compound; system; functional; remark; result
amorphous In-Zn oxide (In:Zn = 1:3); "O atom (bonded to 1 In and 3 Zn; to 4 Zn without the defect; 3.84 Å from the defect) at interstitial H (charge -1; as a hydroxyl; nearest metals Zn at 2.0 Å, Zn at 2.2 Å, Zn at 2.6 Å, In at 2.6 Å and Zn at 2.7 Å)"; LAK on r2SCAN geometries; "such values missed their lab check; a learned potential made the glass; it may ionize in a larger cell; metals trap two of the electrons, and in HSE06 such forms are almost never as stable as charge +1"; quadrupole coupling C_Q of ¹⁷O 3.20 MHz
a-InGaZnO4 at a low density of 4.75 g/cm³; "O atom (neighbours Zn at 1.85 Å (which has 3 O), Ga at 1.89 Å (4 O), In at 2.12 Å (3 O); 2.71 Å from the defect) at an O vacancy holding one H (charge +1; as H on metal; the missing O was bonded to 2 In and 1 Zn; nearest metals In at 2.1 Å, Zn at 2.5 Å, In at 2.6 Å, Zn at 2.9 Å and Zn at 3.7 Å)"; DFT-r2SCAN; "such values missed their lab check; a learned potential made the glass"; "quadrupole coupling C_Q of ¹⁷O 4.70 MHz; field-gradient asymmetry η 0.81"
a-In-Zn-O (cation ratio In:Zn = 1:2); "O atom (bonded to 2 In and 2 Zn; 3.67 Å from the defect) at interstitial H (charge +1; as a hydroxyl; nearest metals Zn at 2.5 Å, In at 2.5 Å, In at 2.7 Å, In at 2.7 Å and In at 2.8 Å)"; DFT-r2SCAN; "such values missed their lab check; a learned potential made the glass"; "quadrupole coupling C_Q of ¹⁷O 2.89 MHz; field-gradient asymmetry η 0.41"
amorphous mixed oxide of indium, gallium and zinc in the atomic proportions 5:1:3; "O atom (bonded to 3 In and 1 Zn; 3.50 Å from the defect) at an O vacancy holding two H (charge 0; as two H on metals; the missing O was bonded to 2 In and 1 Zn; nearest metals In at 2.1 Å, In at 2.1 Å, Zn at 2.2 Å, In at 3.2 Å and Zn at 3.2 Å)"; DFT-r2SCAN; "such values missed their lab check; a learned potential made the glass"; "quadrupole coupling C_Q of ¹⁷O -0.96 MHz; field-gradient asymmetry η 0.22"
amorphous mixed oxide of indium, gallium and zinc in the atomic proportions 3:2:1; "O atom (bonded to 1 In, 1 Ga and 1 Zn; 2.55 Å from the defect) at an O vacancy holding two H (charge 0; as two H on metals; the missing O was bonded to 2 In and 1 Zn; nearest metals In at 2.0 Å, Zn at 2.3 Å, In at 2.4 Å, Ga at 2.8 Å and Ga at 3.4 Å)"; HSE06 on r2SCAN geometries; "such values missed their lab check; a learned potential made the glass"; quadrupole coupling C_Q of ¹⁷O 5.69 MHz
amorphous mixed oxide of indium, gallium and zinc in the atomic proportions 2:2:1; O atom (bonded to 3 In at 2.06 to 2.14 Å), defect-free, quenched sample 1; LAK on r2SCAN geometries; "such values missed their lab check; a learned potential made the glass"; quadrupole coupling C_Q of ¹⁷O 4.61 MHz
amorphous mixed oxide of indium, gallium and zinc in the atomic proportions 1:1:4; "O atom (bonded to 1 In, 1 Ga and 2 Zn; 2.87 Å from the defect) at an O vacancy (charge 0; the missing O was bonded to 1 In, 1 Ga and 1 Zn; nearest metals In at 1.1 Å, Zn at 1.8 Å, Ga at 2.9 Å, Zn at 3.1 Å and Zn at 3.3 Å)"; LAK on r2SCAN geometries; "such values missed their lab check; a learned potential made the glass"; quadrupole coupling C_Q of ¹⁷O 3.25 MHz
amorphous Ga-Zn oxide (Ga:Zn = 5:1); "O atom (bonded to 4 Ga; 2.98 Å from the defect) at an O vacancy holding one H (charge -1; as H on metal; the missing O was bonded to 2 Ga and 1 Zn; nearest metals Ga at 1.2 Å, Ga at 1.8 Å, Zn at 2.5 Å, Ga at 3.3 Å and Ga at 3.3 Å)"; DFT-r2SCAN; "such values missed their lab check; a learned potential made the glass; metals trap two of the electrons, and in HSE06 such forms are almost never as stable as charge +1"; "quadrupole coupling C_Q of ¹⁷O 2.14 MHz; field-gradient asymmetry η 0.20"
amorphous mixed oxide of indium, gallium and zinc in the atomic proportions 3:1:1; O atom (bonded to 1 In and 2 Ga at 1.85 to 2.12 Å), defect-free, quenched sample 3; DFT-r2SCAN; "such values missed their lab check; a learned potential made the glass"; "quadrupole coupling C_Q of ¹⁷O 5.07 MHz; field-gradient asymmetry η 0.41"
amorphous In-Zn oxide (In:Zn = 1:1); "O atom (bonded to 3 In and 2 Zn; to 2 In and 2 Zn without the defect; 3.39 Å from the defect) at an O vacancy holding one H (charge +1; as H on metal; the missing O was bonded to 2 In and 1 Zn; nearest metals In at 2.0 Å, Zn at 2.1 Å, In at 2.2 Å, In at 3.1 Å and Zn at 3.7 Å)"; HSE06 on r2SCAN geometries; "such values missed their lab check; a learned potential made the glass; the sign means little, as η is near 1"; quadrupole coupling C_Q of ¹⁷O 1.42 MHz
amorphous In-Ga-Zn oxide (In:Ga:Zn = 1:1:2); "O atom (bonded to 1 In and 2 Ga; 3.66 Å from the defect) at interstitial H (charge -1; as a hydroxyl; nearest metals Ga at 2.4 Å, In at 2.6 Å, Zn at 2.9 Å, Ga at 3.1 Å and Ga at 3.3 Å)"; HSE06 on r2SCAN geometries; "such values missed their lab check; a learned potential made the glass; metals trap two of the electrons, and in HSE06 such forms are almost never as stable as charge +1; includes a lasting rearrangement of the glass"; quadrupole coupling C_Q of ¹⁷O 5.79 MHz
amorphous In-Ga-Zn oxide (In:Ga:Zn = 1:3:2); "O atom (bonded to 1 In and 2 Ga; 2.78 Å from the defect) at an O vacancy holding one H (charge -1; as H on metal; the missing O was bonded to 1 In, 1 Ga and 2 Zn; nearest metals Ga at 1.5 Å, Zn at 1.9 Å, Zn at 2.6 Å, In at 2.7 Å and Ga at 3.6 Å)"; LAK on r2SCAN geometries; "such values missed their lab check; a learned potential made the glass; it may ionize in a larger cell; metals trap two of the electrons, and in HSE06 such forms are almost never as stable as charge +1"; quadrupole coupling C_Q of ¹⁷O 5.28 MHz
amorphous mixed oxide of indium, gallium and zinc in the atomic proportions 10:1:1; O atom (bonded to 3 In at 2.07 to 2.16 Å), defect-free, quenched sample 2; LAK on r2SCAN geometries; "such values missed their lab check; a learned potential made the glass"; quadrupole coupling C_Q of ¹⁷O 4.89 MHz
amorphous In-Ga oxide (In:Ga = 3:1); "O atom (bonded to 3 In; 3.22 Å from the defect) at interstitial H (charge -1; as H on metal; nearest metals In at 1.9 Å, In at 2.0 Å, In at 3.2 Å, In at 3.4 Å and In at 3.5 Å)"; DFT-r2SCAN; "such values missed their lab check; a learned potential made the glass; usually not the lowest form at this charge"; "quadrupole coupling C_Q of ¹⁷O 5.06 MHz; field-gradient asymmetry η 0.18"
amorphous mixed oxide of indium, gallium and zinc in the atomic proportions 2:1:2; "O atom (bonded to 1 In and 3 Zn; 3.73 Å from the defect) at interstitial H (charge -1; as a hydroxyl; nearest metals Zn at 2.3 Å, Zn at 2.4 Å, In at 2.5 Å, In at 2.7 Å and In at 3.3 Å)"; DFT-r2SCAN; "such values missed their lab check; a learned potential made the glass; metals trap two of the electrons, and in HSE06 such forms are almost never as stable as charge +1; includes a lasting rearrangement of the glass"; "quadrupole coupling C_Q of ¹⁷O 1.28 MHz; field-gradient asymmetry η 0.20"
a-Ga-Zn-O (cation ratio Ga:Zn = 1:1); O atom (bonded to 2 Ga and 1 Zn at 1.84 to 1.89 Å), defect-free, quenched sample 1; HSE06 on r2SCAN geometries; "such values missed their lab check; a learned potential made the glass"; quadrupole coupling C_Q of ¹⁷O 6.07 MHz
amorphous mixed oxide of indium, gallium and zinc in the atomic proportions 5:1:6; O atom (bonded to 1 In and 3 Zn at 1.95 to 2.20 Å), defect-free, quenched sample 4; LAK on r2SCAN geometries; "such values missed their lab check; a learned potential made the glass"; quadrupole coupling C_Q of ¹⁷O 3.71 MHz
amorphous mixed oxide of indium, gallium and zinc in the atomic proportions 3:1:2; "O atom (bonded to 3 In and 1 Zn; 4.00 Å from the defect) at an O vacancy (charge +2; the missing O was bonded to 2 In and 1 Ga; nearest metals In at 2.2 Å, In at 2.5 Å, Ga at 3.0 Å, Ga at 3.1 Å and In at 3.3 Å)"; HSE06 on r2SCAN geometries; "such values missed their lab check; a learned potential made the glass; includes a lasting rearrangement of the glass"; quadrupole coupling C_Q of ¹⁷O 1.95 MHz
amorphous mixed oxide of indium, gallium and zinc in the atomic proportions 1:4:1; "O atom (bonded to 1 In and 2 Ga; 3.27 Å from the defect) at an O vacancy (charge +2; the missing O was bonded to 1 In and 2 Ga; nearest metals Ga at 2.4 Å, In at 2.5 Å, Ga at 2.9 Å, Ga at 2.9 Å and Ga at 3.3 Å)"; DFT-r2SCAN; "such values missed their lab check; a learned potential made the glass"; "quadrupole coupling C_Q of ¹⁷O 5.23 MHz; field-gradient asymmetry η 0.47"
amorphous mixed oxide of indium, gallium and zinc in the atomic proportions 2:1:1; "O atom (bonded to 1 In, 1 Ga and 1 Zn; 3.27 Å from the defect) at interstitial H (charge +1; as a hydroxyl; nearest metals In at 2.6 Å, In at 2.7 Å, In at 2.7 Å, Zn at 2.8 Å and Ga at 3.2 Å)"; HSE06 on r2SCAN geometries; "such values missed their lab check; a learned potential made the glass"; quadrupole coupling C_Q of ¹⁷O 6.22 MHz
a-In-Zn-O (cation ratio In:Zn = 1:5); "O atom (bonded to 1 In and 3 Zn; 3.51 Å from the defect) at an O vacancy (charge +2; the missing O was bonded to 3 In; nearest metals In at 2.1 Å, In at 2.3 Å, In at 2.9 Å, Zn at 2.9 Å and Zn at 3.1 Å)"; DFT-r2SCAN; "such values missed their lab check; a learned potential made the glass; includes a lasting rearrangement of the glass"; "quadrupole coupling C_Q of ¹⁷O 1.71 MHz; field-gradient asymmetry η 0.44"
amorphous mixed oxide of indium, gallium and zinc in the atomic proportions 4:1:1; "O atom (bonded to 2 In and 2 Zn; 3.15 Å from the defect) at an O vacancy (charge 0; the missing O was bonded to 1 In, 1 Ga and 2 Zn; nearest metals Ga at 1.6 Å, In at 1.7 Å, Zn at 2.4 Å, Zn at 2.5 Å and Zn at 3.5 Å)"; HSE06 on r2SCAN geometries; "such values missed their lab check; a learned potential made the glass"; quadrupole coupling C_Q of ¹⁷O -1.79 MHz
amorphous mixed oxide of indium, gallium and zinc in the atomic proportions 1:2:1; "O atom (of a hydroxyl; neighbours In at 2.12 Å (which has 6 O), In at 2.31 Å (6 O); H at 0.967 Å; 0.97 Å from the defect) at interstitial H (charge +1; as a hydroxyl; nearest metals In at 2.7 Å, Ga at 2.9 Å, In at 2.9 Å, Ga at 3.2 Å and Ga at 3.3 Å)"; DFT-r2SCAN; "such values missed their lab check; a learned potential made the glass; includes a lasting rearrangement of the glass"; "quadrupole coupling C_Q of ¹⁷O -6.56 MHz; field-gradient asymmetry η 0.23"
a-In-Ga-O (cation ratio In:Ga = 1:5); "O atom (bonded to 3 Ga; 3.33 Å from the defect) at an O vacancy holding two H (charge +2; as one H on metal and a hydroxyl; the missing O was bonded to 3 Ga; nearest metals Ga at 2.0 Å, Ga at 2.2 Å, Ga at 2.6 Å, Ga at 3.2 Å and Ga at 3.4 Å)"; LAK on r2SCAN geometries; "such values missed their lab check; a learned potential made the glass"; quadrupole coupling C_Q of ¹⁷O -4.20 MHz